Compound & Symmetry & Method & Highest phonon energy [meV] \\
\hline
Y₃AlN & Pm3̄m & r2SCAN & 58 \\
Sc₅Bi₄Te & I4/m & r2SCAN & 28 \\
Y₅S₇ & C2/m & r2SCAN & 43 \\
cubic Laves phase ScAl₂ & - & r2SCAN & 59 \\